Computed values

Calculations on a defect pair of substitutional fluorine on the oxygen site and a missing gallium atom in monoclinic Ga2O3 (Ga site with 4 O neighbours at a mean 1.84 Å and O site with 3 Ga neighbours at a mean 1.91 Å, magnetic moment 1 μ_B at q = -1 and 0 μ_B at q = -2, metastable configuration at q = -2) with HSE06 hybrid DFT (remark: such barriers missed their lab check, and real ones can be far lower) yield a classical capture barrier from the configuration-coordinate curves (electron capture at charge -1) of 0.09 eV and a Marcus capture barrier (electron capture at charge -1) of 0.10 eV.
With HISS, we obtain for a defect pair of substitutional carbon on the oxygen site and a missing oxygen atom in monoclinic HfO2 [P21/c] (4-fold Hf-coordinated O site (mean distance 2.20 Å) and 3-fold Hf-coordinated O site (mean distance 2.08 Å), total magnetic moment 1 μB for q = +3 and 0 μB for q = +2, metastable configuration for q = +3) (remark: it has rearranged away from the named sites; one charge is never the lowest (negative U); the host also self-traps holes; such barriers missed their lab check, and real ones can be far lower) a classical capture barrier from the configuration-coordinate curves (hole capture at charge +2) of 0.62 eV and a Marcus capture barrier (hole capture at charge +2) of 0.57 eV.
Calculations on a defect pair of substitutional magnesium on the silicon site and antisite silicon on the carbon sublattice in 4H-SiC (Si at the h site, C at the k site, total moment 1 μB for q = +1 and 0 μB for q = 0, metastable geometry for q = 0) with DD-r2SCAN (remark: it has rearranged away from the named sites; one charge is never the lowest (negative U); such barriers missed their lab check, and real ones can be far lower) yield a classical capture barrier from the configuration-coordinate curves (electron capture at charge +1) of 1.83 eV and a Marcus capture barrier (electron capture at charge +1) of 1.42 eV.